Computed values

a single In adatom on Pd(100) was studied in RPBE (remark: the same calculation in r2SCAN+rVV10 missed its lab check on metal adatoms; the slab's magnetism may be an artefact), where its adsorption energy from the free atom (negative if bound) equals -3.423 eV.